DFT results

According to scalar-relativistic PBE0, the barium–hafnium neutral-atom pair in isolation (lowest-energy spin-unrestricted solution found) (remark: unlike r2SCAN's) has a net number of unpaired spins (0.6 Å apart) of 2, a net number of unpaired spins (0.7 Å apart) of 2, a net number of unpaired spins (2 Å apart) of 0.00, a net number of unpaired spins (2.2 Å apart) of 0.00 and a net number of unpaired spins (2.4 Å apart) of 0.00. At the scalar-relativistic r2SCAN level, an isolated pair of neutral Mo and Xe atoms (lowest electronic state found, spin-unrestricted) shows a net number of unpaired spins (1.4 Å apart) of 2, a net number of unpaired spins (1.5 Å apart) of 4, a net number of unpaired spins (1.6 Å apart) of 4, a net number of unpaired spins (1.8 Å apart) of 4, a net number of unpaired spins (2 Å apart) of 4 and a net number of unpaired spins (2.2 Å apart) of 6. At the scalar-relativistic r2SCAN level, the nitrogen–mercury neutral-atom pair in isolation (lowest-energy spin-unrestricted solution found) shows a net number of unpaired spins (1.1 Å apart) of 1, a net number of unpaired spins (1.2 Å apart) of 1, a net number of unpaired spins (1.3 Å apart) of 1, a net number of unpaired spins (1.4 Å apart) of 1, a net number of unpaired spins (1.5 Å apart) of 1 and a net number of unpaired spins (1.6 Å apart) of 1. According to scalar-relativistic r2SCAN, an isolated pair of neutral Y and I atoms (lowest electronic state found, spin-unrestricted) has a net number of unpaired spins (0.35 Å apart) of 2, a net number of unpaired spins (0.4 Å apart) of 0.00, a net number of unpaired spins (0.45 Å apart) of 0.00, a net number of unpaired spins (0.5 Å apart) of 4, a net number of unpaired spins (0.6 Å apart) of 0.00 and a net number of unpaired spins (0.7 Å apart) of 0.00. According to scalar-relativistic Hartree-Fock, an isolated pair of neutral Rh atoms (lowest electronic state found, spin-unrestricted) (remark: unlike r2SCAN's) has a net number of unpaired spins (1.1 Å apart) of 4, a net number of unpaired spins (2 Å apart) of 0.00 and a net number of unpaired spins (2.2 Å apart) of 0.00. At the scalar-relativistic r2SCAN level, the ruthenium–rhodium neutral-atom pair in isolation (lowest-energy spin-unrestricted solution found) shows a net number of unpaired spins (0.3 Å apart) of 1, a net number of unpaired spins (0.35 Å apart) of 3, a net number of unpaired spins (0.4 Å apart) of 1, a net number of unpaired spins (0.45 Å apart) of 3, a net number of unpaired spins (0.5 Å apart) of 5 and a net number of unpaired spins (0.6 Å apart) of 5. According to scalar-relativistic LDA, the titanium–germanium neutral-atom pair in isolation (lowest-energy spin-unrestricted solution found) (remark: unlike r2SCAN's) has a net number of unpaired spins (2 Å apart) of 0.00 and a net number of unpaired spins (2.2 Å apart) of 0.00. According to scalar-relativistic r2SCAN, an isolated pair of neutral K and Cd atoms (lowest electronic state found, spin-unrestricted) has a net number of unpaired spins (0.7 Å apart) of 1, a net number of unpaired spins (0.8 Å apart) of 1, a net number of unpaired spins (0.9 Å apart) of 1, a net number of unpaired spins (1 Å apart) of 1, a net number of unpaired spins (1.1 Å apart) of 1 and a net number of unpaired spins (1.2 Å apart) of 1.